| Formula | Space group | System | Method | Remark | Isotropic ²⁷Al hyperfine coupling a [MHz] | Axial ²⁷Al hyperfine coupling b (A∥ = a + 2b) [MHz] |
|---|---|---|---|---|---|---|
| wurtzite AlN | P63mc | Mg on Al's site next to Ti on Al's site, charge +1, spin 1/2, about Cs symmetry, nucleus: Al with 4 N at 1.87 to 1.91 Å, 1.91 Å from the atom with the most spin, mean of 2 alike | DD-PBE0 on HSE06 geometries | the isotropic part lacks core polarization | -25.9 | 0.99 |